Calculated properties

- hexagonal Ge2RuY3Zn3 in P-62m, hexagonal: r2SCAN density ρ 6.736 g/cm^3, mean nearest-neighbour distance 2.719 Å, a-axis lattice constant 6.937 Å, c-axis lattice parameter 4.195 Å, average distance from the Zn site to its 6 nearest neighbors 2.730 Å
- monoclinic Ga2HfMgN4 in P2/m, monoclinic: r2SCAN density ρ 8.093 g/cm^3, mean nearest-neighbour distance 2.111 Å, a-axis lattice constant 5.225 Å, unit cell dimension b 3.120 Å, c-axis lattice parameter 5.276 Å, β angle of the conventional unit cell 108.2 deg
- tetragonal MnNb5Pt4 in P4/mmm, tetragonal: r2SCAN density ρ 13.60 g/cm^3, mean nearest-neighbour distance 2.766 Å, a-axis lattice constant 2.844 Å, c-axis lattice parameter 19.62 Å, average distance from the Pt site to its 12 nearest neighbors 2.860 Å
- tetragonal C3Hf3N2V2 in I4/mmm, tetragonal: PBEsol density ρ 10.89 g/cm^3, mean nearest-neighbour distance 2.100 Å, a-axis lattice constant 3.113 Å, c-axis lattice parameter 22.08 Å, average distance from the V site to its 6 nearest neighbors 2.169 Å